1. a-InGaZnO4 cooled at a rate of 3 × 10¹² K/s, Ga atom (bonded to 4 O; 3.72 Å from the defect) at an O vacancy (charge +2; the missing O was bonded to 3 In; nearest metals In at 2.2 Å, In at 2.3 Å, In at 2.4 Å, Zn at 2.8 Å and Ga at 3.4 Å): HSE06 on r2SCAN geometries (remark: such values missed their lab check; a learned potential made the glass; includes a lasting rearrangement of the glass) ⁷¹Ga quadrupole coupling constant (C_Q) -23.2 MHz